DFT results

Ta2Cr3Si (10-10) surface (P63/mmc, no. 194), slab: large / RPBE / adsorption energy of H by RPBE: -0.97 eV / adsorption energy of N by RPBE: -2.44 eV / adsorption energy of H less that of N by RPBE: 1.466 eV
Hf3TaN2 (101) surface (Cmcm, no. 63) / RPBE / adsorption energy of H by RPBE: -1.034 eV
Sc4Ni3Ru (104) surface (P4/mmm, no. 123) / RPBE / adsorption energy of H by RPBE: -0.96 eV
Pd12PtCu6 (R-3) / RPBE / adsorption energy of H by RPBE: -0.46 eV / adsorption energy of OH by RPBE: 0.58 eV / adsorption energy of H less that of OH by RPBE: -1.04 eV
MgNi3C (Pm-3m), (100) surface, slab: large / RPBE / adsorption energy of H by RPBE: -0.46 eV
ZrNb2 (001) surface (I4/mmm, no. 139) / RPBE / adsorption energy of H by RPBE: -0.583 eV
L12 Ag3Au (111) surface (Pm-3m, no. 221) / RPBE / adsorption energy of H by RPBE: 0.344 eV / adsorption energy of CO by RPBE: -0.02 eV / adsorption energy of H less that of CO by RPBE: 0.36 eV
Ta4NbOs3 (010) surface (Pmmm, no. 47), slab: large / RPBE / adsorption energy of H by RPBE: -0.873 eV
Cu3AsS4 (P-43m, no. 215) / RPBE / adsorption energy of H by RPBE: -0.51 eV / adsorption energy of OH by RPBE: 0.80 eV
FeCo3Al2 (11-20) surface (P-3m1, no. 164), slab: large / RPBE / adsorption energy of H by RPBE: -0.65 eV / adsorption energy of N by RPBE: -0.47 eV / adsorption energy of H less that of N by RPBE: -0.179 eV
ZrMnSi (101) surface (Pnma, no. 62) / RPBE / adsorption energy of H by RPBE: -0.92 eV / adsorption energy of N by RPBE: -2.12 eV / adsorption energy of H less that of N by RPBE: 1.203 eV
V5Se4 (20-1) surface (C2/m, no. 12) / RPBE / adsorption energy of H by RPBE: 0.47 eV / adsorption energy of S by RPBE: -0.08 eV / adsorption energy of H less that of S by RPBE: 0.55 eV
HgCdSeS (11-20) surface (R3m, no. 160) / RPBE (remark: relaxed again to a volume 12% larger than its try's) / adsorption energy of H by RPBE: 0.52 eV
BaPd2Zn2 (Fddd), (111) surface / RPBE / adsorption energy of H by RPBE: -0.21 eV
Mg23Al30 (10-11) surface (R-3, no. 148) / RPBE / adsorption energy of H by RPBE: -0.16 eV
HfPd12Sn3 (114) surface (P4/mmm, no. 123) / RPBE / adsorption energy of H by RPBE: -0.54 eV / adsorption energy of S by RPBE: -1.56 eV / adsorption energy of H less that of S by RPBE: 1.02 eV